Formula, Symmetry, Case, Method, Remark, Result, measured
TiMnCa2N4, R-3m, transition: Curie, r2SCAN fit to orders, -, Curie–Weiss temperature ΘCW from exchange parameters fitted to magnetic orderings 19 K, -
BeK4Sb2, R-3m, -, r²SCAN, -, calculated bandgap energy 1.48 eV, -
ZrNa2S3, P2_1/m, -, rev-vdW-DF2, -, E_f -1.54 eV/atom, -
InNdSb2, Cmcm, NM calculation, r2SCAN+rVV10, -, E_f -0.76 eV/atom, -
CaB4O7, Pmn2_1, -, G0W0 with the Bethe-Salpeter equation (from r2SCAN), "estimated for the indirect exciton, with the direct one at 9.74 eV", calculated G0W0+BSE optical gap 9.36 eV, -
OsNiLa2O6, P2_1/c, -, r²SCAN, -, magnetic moment 0.00 μB per atom, -
CoYGeH2, P-6m2, -, r2SCAN+rVV10, -, calculated bandgap energy 0.00 eV, -
Na2CoCl4, Fd-3m, -, r2SCAN+U, -, volume per atom 23.5 Å³ per atom, -
Zn2SiS4, Pmn2_1, -, the Wannier-Mott model (on r2SCAN's masses and permittivity), -, exciton binding energy in the hydrogenic Wannier model 0.112 eV; Wannier exciton Bohr radius aX 12.5 Å, -
NiKCs2F6, I4/mmm, element: Ni, r2SCAN+U+V (U and V by linear response), -, maximum local magnetic moment (r2SCAN+U+V) 0.92 μ_B, -
alpha-AlF3, -, -, DD-RSH-CAM, -, "calculated DD-RSH-CAM direct–fundamental gap difference Eg,dir − Eg 0.00 eV", -
hexagonal Ge2Sb2Te5, -, -, r2SCAN+D4, -, calculated minimum direct band gap 0.37 eV, optical gap 0.5 eV (hexagonal)